With LDA, we obtain for Cs5AuSOSe (space group P4mm) (remark: doubtful: the cell and its end members may not have kept one structure) an E_mix (ref. Cs5AuO2Se and Cs5AuS2Se, both P4/mmm) of -11.49 meV per atom.